DFT results

PBE run on ordered Sn0.125Ge0.125Si0.75 (R3m) finished: mean atomic volume = 22.5 Å³/atom
LDA run on MnVO4 (Cmcm), +3% uniaxial strain parallel to [100] finished: mean atomic volume = 10.5 Å³/atom